hexagonal SnC (P6₃mc, no. 186) was studied in DFT (PBEsol), where its volume per atom equals 16 Å³/atom. Within DFT (PBEsol), tetragonal La₂ZnSnO₆ (P4/mmm, no. 123) is found to have a volume per atom of 13 Å³/atom. Within r2SCAN meta-GGA, WVSe2Te2 (P-6m2) is found to have a magnetization M of 0.2 Bohr magnetons per atom. Within DFT (PBE), rhombohedral ordered CdSe₀.₂₅Te₀.₇₅ (R3m, no. 160) (under 6 GPa pressure) is found to have a volume change of -11.43 %. orthorhombic ordered Ge₀.₂₅Si₀.₇₅ (Pmn2₁, no. 31) (+3% (010) biaxial strain) was studied in DFT (PBEsol), where its volume per atom equals 22 Å³/atom. rhombohedral NiHfO₃ (R3̄, no. 148) was studied in DFT (PBE), where its lattice constant a equals 5.341 Å, its c lattice constant equals 13.99 Å, its density equals 8.222 g/cc and its average nearest-neighbour interatomic distance equals 2.051 Å. Within DFT (PBEsol), tetragonal LiCu₂P₂ (I4/mmm, no. 139) is found to have a ΔEf of -0.4 eV per atom. spinel CdAl₂S₄ was studied in revPBE+D3(BJ), where its G_VRH equals 31.55 GPa, its Young's modulus (Voigt–Reuss–Hill average) equals 84.69 GPa, its c11 equals 107.5 GPa, its c12 equals 80.44 GPa and its c44 equals 55.01 GPa. orthorhombic Si₅C₃Ge₂ (Imm2, no. 44) (+3% (001) biaxial strain) was studied in r2SCAN meta-GGA, where its volume per atom equals 14 Å³/atom. Within MACE-MPA-0+D3(BJ) (machine-learned potential), monoclinic Ga₂Al₅As₇ (C2, no. 5) (48% unlike-species pairs, C2 ordering) is found to have a ΔEf of -0.4 eV per atom. RhCo (P-6m2) (+1.5% biaxial strain in the (11-20) plane, other dimensions held) was studied in rVV10, where its magnetization M equals 1.3 Bohr magnetons per atom. hexagonal ordered W₀.₅Mo₀.₅Se₂ (P6̄m2, no. 187) (+1.5% (0001) biaxial strain) was studied in PBE+D3(BJ), where its strain energy equals 5.769 meV/atom and its ⟨σ∥⟩ (tension positive) equals 3.234 GPa. Within DFT (PBE), tetragonal SiTi (I4̄m2, no. 119) (at the lattice parameters of SiSn) is found to have a near-Fermi-level density of states (DOS, window half-width ≈ 0.2 eV) of 0.534 states/eV per atom and an average band velocity magnitude at EF of 2.967 10⁵ m/s. Within DFT (PBE), rhombohedral ordered PbHf₀.₅Ti₀.₅O₃ (R3m, no. 160) is found to have a density of 8.974 g/cc, an average nearest-neighbour interatomic distance of 2.073 Å, a lattice constant a of 5.750 Å, a c lattice constant of 14.28 Å and a mean distance d_avg of the 6 nearest atoms from the Hf site of 2.101 Å. A 2D form of Bi₅SbSeTe₈ (isotropic in-plane strain of +2%) was studied in HSE06@PBE, where its theoretical Eg equals 1.0 eV. LiCaVO4 (Cmcm) was studied in PBE+U, where its largest on-site spin moment equals 0.000 μ_B.